Computed values

Within r2SCAN+SOC, Ta3Ru2Al intermetallic (space group P4/mmm, tetragonal) is found to have a density of electronic states g(E) within roughly 0.2 eV on either side of the Fermi level of 0.590 states/eV per atom.

Within r2SCAN meta-GGA, La_Ba in barium yttrium copper germanide BaYCu2Ge2 (space group P-3m1, trigonal) (1 in every 4 substituted) is found to have a density of electronic states g(E) within roughly 0.4 eV on either side of the Fermi level of 0.457 states/eV per atom.

Within r2SCAN meta-GGA, Cl_Se (site 2 of 4) in tantalum tungsten molybdenum selenide Ta2WMoSe8 (space group P-6m2, hexagonal) (1 in every 32 substituted) (remark: doubtful: it includes the strain energy of another functional's geometry) is found to have a substitution energy of 0.63 eV.

A (10-10)-oriented surface of Sc3Rh2In3 intermetallic (space group P-62m, hexagonal) (film thickness 19.2 Å) was studied in rMS-RPBEl (remark: doubtful: it includes the strain energy of another functional's geometry), where its surface energy γ equals 1.53 J m-2.

Within TM, Zr3CoRuSn3 intermetallic (space group P-62c, hexagonal) (remark: doubtful: it includes the strain energy of another functional's geometry) is found to have a formation enthalpy of -0.57 eV per atom.

Within r2SCAN+rVV10, Ir substituting for Ge in GeAs2Te4 (space group R-3m) (1 in 4) is found to have a calculated maximum bandgap in the neighbourhood of the Fermi energy of 0.276 eV and a calculated E_LUMO − E_HOMO of 0.000 eV.

A (100)-oriented surface of Co2PtNi4 intermetallic (space group Imm2, orthorhombic) (film thickness 5.1 Å) was studied in DFT (PBEsol), where its E_vac − E_F equals 4.70 eV.

Within HISS, YZnPS (space group R-3m) is found to have a calculated smallest direct gap of 2.347 eV and a harmonic average of the effective mass of holes over crystal directions of 0.408 m₀.

Within r2SCAN meta-GGA, Sc5Pt4Ga intermetallic (space group P4/mmm, tetragonal) is found to have a formation enthalpy of -1.20 eV per atom.

Ta2MoSi2C5 (space group P3m1, trigonal) was studied in TPSS (remark: doubtful: it includes the strain energy of another functional's geometry), where its formation enthalpy equals 0.13 eV per atom.

Within SOGGA11, Sb_Sn in PdAuSn4 intermetallic (space group P4/mmm, tetragonal) (1 in every 16 substituted) is found to have a density of electronic states g(E) within roughly 0.4 eV on either side of the Fermi level of 0.458 states/eV per atom.

Within SevenNet-0 (machine-learned potential), Sc5PdNi4 intermetallic (space group P4/mmm, tetragonal) is found to have a volume of 16.3 Å³ per atom.

A (100)-oriented surface of U2Fe2Sn intermetallic (space group P4/mbm, tetragonal) (film thickness 7.2 Å) was studied in DFT (PBEsol), where its magnetic moment equals 0.32 μ_B/atom.

the hafnium manganese arsenide Hf6MnAs2 (space group P-62m, hexagonal) was studied in DFT-LDA, where its density of electronic states g(E) within roughly 0.4 eV on either side of the Fermi level equals 0.919 states/eV per atom, its spin polarization near the Fermi level equals -0.24 % and its maximum local spin moment equals 0.492 μ_B.

Within AM05, Mg9LaSc2 intermetallic (space group C2/m, monoclinic) is found to have a density of electronic states g(E) within roughly 0.4 eV on either side of the Fermi level of 0.919 states/eV per atom.

Within BEEF-vdW, Al6P5Sb (space group C2, monoclinic) is found to have an effective mass of electrons of 0.32 m₀.

Within HISS, Ba2MgS2I2 (100) (space group I4/mmm, tetragonal) (film thickness 5.0 Å) is found to have a calculated smallest direct gap of 4.334 eV.

A neutral P vacancy in CeNi2P2 (space group I4/mmm) (25-atom cell) was studied in r2SCAN meta-GGA (remark: doubtful: the average over energy may be far from the value at the Fermi level itself, and can even change the other way), where its density of electronic states g(E) within roughly 0.4 eV on either side of the Fermi level equals 1.390 states/eV per atom.

Within HSE06 hybrid DFT, Y_In (q = 0) (site 1 of 3) in yttrium indium gallium nitride Y3In3Ga2N8 (space group Pm, monoclinic) (32 atoms per supercell) is found to have a calculated maximum bandgap in the neighbourhood of the Fermi energy of 1.966 eV and a calculated E_LUMO − E_HOMO of 1.966 eV.

Within PBEsol+DMFT, V_Ta (q = 0) in TaMo2CN2 (space group P-6m2, hexagonal) (24 atoms per supercell) is found to have a largest persistent d-electron local moment in the paramagnet of 0.075 μ_B and a highest instantaneous on-site magnetic moment of the d electrons of 1.704 μ_B.

Within r2SCAN meta-GGA, V_Si (q = 0) (site 9 of 9) in ordered Ge0.1875Si0.8125 (space group Pmm2, orthorhombic) (32-atom cell, Ge-rich growth conditions) (remark: doubtful: it includes the strain energy of another functional's geometry) is found to have a ΔE_f of 3.42 eV.

MgPt4NiPd3 (space group Fmm2) was studied in HSE06 hybrid DFT, where its density of electronic states g(E) within roughly 0.4 eV on either side of the Fermi level equals 0.479 states/eV per atom, its spin polarization near the Fermi level equals -7.76 % and its maximum local spin moment equals 1.413 μ_B.

Within DFT (PBEsol), a neutral Nb vacancy in VNbO4 (space group Pmma) (24-atom cell) is found to have a density of electronic states g(E) within roughly 0.4 eV on either side of the Fermi level of 0.253 states/eV per atom, a spin polarization near the Fermi level of 47.63 %, a net spin magnetic moment per cell of 2.521 μ_B and a maximum local spin moment of 0.595 μ_B.

Within rVV10, ordered ZrSe0.5Te1.5 (space group Pm, monoclinic) is found to have a bulk modulus of 29 GPa.